First-principles data

compound; space group; system; method; remark; maximum zone-center phonon frequency (no LO-TO splitting) [cm⁻¹]
La2In3Sn2Pb; Pmmm; -; PET-MAD-S 1.6 (machine-learned potential); without LO-TO splitting; 128
BaPtCd; P-6m2; -; DFT-PBEsol; without LO-TO splitting; 155
Mg2CdZnO4; P3m1; (11-20) biaxial strain, ε_∥ = +3.6%, ε_⊥ = 0; DFT-PBE; without LO-TO splitting; 547
TaVSi2; R-3m; -; MACE-MPA-0 (machine-learned potential); without LO-TO splitting; 342
WMoS4; -; sheet, +0.8% uniaxial strain along a shortest lattice vector; DFT-PBEsol; without LO-TO splitting; 458
YPbNI2; P-6m2; -; rVV10; without LO-TO splitting; 435
NiAs-type NiTe; -; -; MACE-MPA-0 (machine-learned potential); without LO-TO splitting; 195
AgCuSnBi; P3m1; -; MACE-MPA-0 (machine-learned potential); without LO-TO splitting; 149
Ag2CeAs2; P-3m1; -0.5% (10-10) biaxial strain; PET-OMat-S+D3(BJ) (machine-learned potential); without LO-TO splitting; 191
Rb3K3Au2O2; P-4m2; -; SevenNet-l3i5 (machine-learned potential); without LO-TO splitting; 255
ordered In1.5Al0.5O3; R3; -; MACE-MPA-0 (machine-learned potential); without LO-TO splitting; 607
ordered In0.25Ga0.75N; P3m1; -; GFN1-xTB (tight binding); without LO-TO splitting; 510
In2Te5; I4/m; -; DFT-PBE; without LO-TO splitting; 180
PbCO4; P4/nbm; -; MACE-MPA-0 (machine-learned potential); without LO-TO splitting; 914
ZrNbTa2Si4; Pmmm; -; PET-OMat-S (machine-learned potential); without LO-TO splitting; 381
Nb4WSi5; R-3m; -; PET-MAD-S 1.6 (machine-learned potential); without LO-TO splitting; 382
ZrSn3C4; P-43m; under uniaxial strain of +1.5% in the [001] direction; DFT-PBEsol; without LO-TO splitting; 689
SnSi5C4Ge2; P3m1; -; PET-OMAD-S (machine-learned potential); without LO-TO splitting; 794
LiPd; P-6m2; +3% biaxial strain in the (10-10) plane; PET-OMAD-S (machine-learned potential); without LO-TO splitting; 350
CdHgSTe; P3m1; -2% (0001) biaxial strain; DFT-PBEsol; without LO-TO splitting; 261
Sr3ZrRuO7; I4mm; -; SevenNet-l3i5 (machine-learned potential); without LO-TO splitting; 657
MgZn3S2Se2; P3m1; under uniaxial strain of -2.25% in the [0001] direction; PBE+D3; without LO-TO splitting; 399
Cr2Tl; I4/mmm; under uniaxial strain of +1% in the [001] direction; DFT (r2SCAN); without LO-TO splitting; 341
ZrN; P6_3/mmc; (0001) biaxial strain, ε_∥ = -4.5%, ε_⊥ = 0; PET-OMat-S (machine-learned potential); without LO-TO splitting; 689